DFT results

rev-vdW-DF2//r2SCAN+rVV10 run on initially bare anatase TiO2(101), after replacing 5.2 O per nm² by S, reaction O(surface) + 1/2 S2(g) → S(surface) + 1/2 O2(g), A = 1.16 nm² per surface cell (remark: not checked against measurements) finished: mean energy of reaction for building up this coverage from zero = 1.89 eV
DFT-r2SCAN run on amorphous In-Zn-O with In:Zn = 1:1, Zn atom (bonded to 5 O at 1.91 to 2.45 Å), pristine structure from quench run 2 (remark: such values missed their lab check; a learned potential made the glass) finished: ⁶⁷Zn NMR quadrupolar coupling parameter C_Q = 22.1 MHz, quadrupolar asymmetry = 0.15
detailed balance with unit sticking on optB88-vdW//rev-vdW-DF2 run on CH3NH2 adsorbed on Al/Co-terminated CoAl(110) (remark: the same calculation in rev-vdW-DF2 missed its lab check on binding energies) finished: log₁₀ of the desorption rate coefficient in s⁻¹ at 200 °C = 6.1, log₁₀ of the desorption rate coefficient in s⁻¹ at 300 °C = 7.9, log₁₀ of the desorption rate coefficient in s⁻¹ at 400 °C = 9.2
DFT-HSE06 run on tetragonal BaTiO₃, P in an interstitial position, each chemical potential set to the energy per atom of the pure element (remark: the perfect host is probably unstable at 0 K; a lower state may be missing; not checked against measurements) finished: formation energy E_f of the defect with charge +3 for a Fermi level at the top of the valence band = -4.46 eV, formation energy E_f of the defect with charge -1 for a Fermi level at the top of the valence band = 8.85 eV